DFT results

Crystal  Case  Theory  Remark  Ionization energy [eV]
Mo₂S₂SeTe  two-dimensional crystal  DFT (LDA)  doubtful  5.23